Calculated properties

Compound & Symmetry & System & Functional & Remark & Result \\
\hline
TaNbAsP (100) & Imm2, orthorhombic & 5.0 Å thick & LDA & - & mean nearest-neighbour distance 2.461 angstrom; slab thickness between the outermost nuclei 3.601 angstrom; separation of the closest pair of atoms 2.338 angstrom \\
β-Ge3N4 & P63/m & (0001) surface, 7.8 Å film & GGA-PBE & - & mean nearest-neighbour distance 1.813 angstrom; slab thickness between the outermost nuclei 6.899 angstrom; separation of the closest pair of atoms 1.740 angstrom \\
ZrTiN (100) & Cmmm, orthorhombic & 3.5 Å thick & GGA-PBEsol & - & mean nearest-neighbour distance 2.101 angstrom; slab thickness between the outermost nuclei 2.529 angstrom; separation of the closest pair of atoms 2.017 angstrom \\
Hf2SnS6 & C2/m, monoclinic & nanosheet, 2-layer & r²SCAN+D3(BJ) & - & mean nearest-neighbour distance 2.521 angstrom; thickness between the outermost atoms 8.981 angstrom; avg. interlayer spacing 5.949 angstrom \\
ordered Zr0.25Ti0.75N (11-20) & R-3m, rhombohedral & 4.6 Å thick & GGA-PBE & - & mean nearest-neighbour distance 2.089 angstrom; slab thickness between the outermost nuclei 3.071 angstrom; separation of the closest pair of atoms 2.014 angstrom \\
rutile MoO2 & P42/mnm & (100) surface, 9.3 Å film & GGA-PBE & - & mean nearest-neighbour distance 1.943 angstrom; slab thickness between the outermost nuclei 9.028 angstrom; separation of the closest pair of atoms 1.888 angstrom \\
rock-salt zirconium mononitride (001) & Fm-3m, cubic & 9.2 Å thick & GGA-PBE & - & mean nearest-neighbour distance 2.222 angstrom; slab thickness between the outermost nuclei 6.972 angstrom; separation of the closest pair of atoms 2.142 angstrom \\
2-manganese tetraphosphide (010) & P-1, triclinic & 10.8 Å thick & GGA-PBE & doubtful & mean nearest-neighbour distance 2.203 angstrom; slab thickness between the outermost nuclei 9.084 angstrom; separation of the closest pair of atoms 2.131 angstrom \\
Zr4AuP (101) & P4/mcc, tetragonal & 4.1 Å thick & GGA-PBEsol & - & mean nearest-neighbour distance 2.654 angstrom; slab thickness between the outermost nuclei 2.513 angstrom; separation of the closest pair of atoms 2.585 angstrom \\
Al6SbP2As3 (10-10) & P31m, trigonal & 18.1 Å thick & GGA-PBEsol & - & mean nearest-neighbour distance 2.407 angstrom; slab thickness between the outermost nuclei 16.59 angstrom; separation of the closest pair of atoms 2.296 angstrom \\
TiSi & - & (001) film, about 10 Å thick, with Sn for the outermost Si & GGA-PBE & - & mean nearest-neighbour distance 2.532 angstrom; thickness between the outermost atoms 10.19 angstrom; nearest-neighbor distance between a substituted site and the rest of the film 2.697 angstrom \\
Sn2STe & R-3m & (11-20) surface, 6.4 Å film & GGA-PBEsol & - & mean nearest-neighbour distance 2.829 angstrom; slab thickness between the outermost nuclei 4.358 angstrom; separation of the closest pair of atoms 2.725 angstrom \\
Zr3Ti2VC6 (010) & C2/m, monoclinic & 9.6 Å thick & GGA-PBE & - & mean nearest-neighbour distance 2.083 angstrom; slab thickness between the outermost nuclei 7.941 angstrom; separation of the closest pair of atoms 1.973 angstrom \\
dihafnium sulfide (Hf2S) & P63/mmc, hexagonal & (10-10) surface plane, 5.9 Å thick & GGA-PBE & - & mean nearest-neighbour distance 2.537 angstrom; slab thickness between the outermost nuclei 4.473 angstrom; separation of the closest pair of atoms 2.504 angstrom \\
NbMoS4 & Cm, monoclinic & nanosheet, 1-layer slab & PBE+D3(BJ) & - & mean nearest-neighbour distance 2.422 angstrom; thickness between the outermost atoms 3.135 angstrom; a-axis lattice constant 3.245 angstrom; lattice parameter b 5.624 angstrom \\
La2CdSi (010) & Amm2, orthorhombic & 9.1 Å thick & GGA-PBE & - & mean nearest-neighbour distance 2.908 angstrom; slab thickness between the outermost nuclei 6.842 angstrom; separation of the closest pair of atoms 2.743 angstrom \\
Ni3AuIn2 (100) & I4mm, tetragonal & 7.8 Å thick & GGA-PBEsol & - & mean nearest-neighbour distance 2.521 angstrom; slab thickness between the outermost nuclei 6.740 angstrom; separation of the closest pair of atoms 2.337 angstrom \\
Pd2GaSb & - & slab model of the (100) surface, thickness: approx. 7 Å, indexing: ordered cell, substitution: Bi for outermost Sb & GGA-PBEsol & - & mean nearest-neighbour distance 2.532 angstrom; thickness between the outermost atoms 6.339 angstrom; nearest-neighbor distance between a substituted site and the rest of the film 2.742 angstrom \\
MnP-type NiSi & Pnma & (100) surface, 7.6 Å film & GGA-PBEsol & - & mean nearest-neighbour distance 2.263 angstrom; slab thickness between the outermost nuclei 6.622 angstrom; separation of the closest pair of atoms 2.230 angstrom \\
lanthanum copper oxysulfide (LaCuOS) & P4/nmm, tetragonal & (100) surface plane, 8.0 Å thick & GGA-PBE & - & mean nearest-neighbour distance 2.276 angstrom; slab thickness between the outermost nuclei 6.182 angstrom; separation of the closest pair of atoms 2.251 angstrom \\
trigonal dilithium hexafluorozirconate (10-10) & - & 4.3 Å thick & GGA-PBEsol & - & mean nearest-neighbour distance 1.939 angstrom; slab thickness between the outermost nuclei 2.828 angstrom; separation of the closest pair of atoms 1.896 angstrom \\
SrCu4As2 (10-10) & R-3m, rhombohedral & 3.6 Å thick & GGA-PBE & - & mean nearest-neighbour distance 2.473 angstrom; slab thickness between the outermost nuclei 3.668 angstrom; separation of the closest pair of atoms 2.328 angstrom \\
MgSnAs2 & - & (11-20) film, about 9 Å thick (on the ordered crystal's own axes), with Bi for the outermost As & GGA-PBE & - & mean nearest-neighbour distance 2.627 angstrom; thickness between the outermost atoms 8.259 angstrom; nearest-neighbor distance between a substituted site and the rest of the film 2.790 angstrom \\
RuO2 & P42/mnm & (100) surface, 4.5 Å film & GGA-PBEsol & - & mean nearest-neighbour distance 1.887 angstrom; slab thickness between the outermost nuclei 3.957 angstrom; separation of the closest pair of atoms 1.885 angstrom \\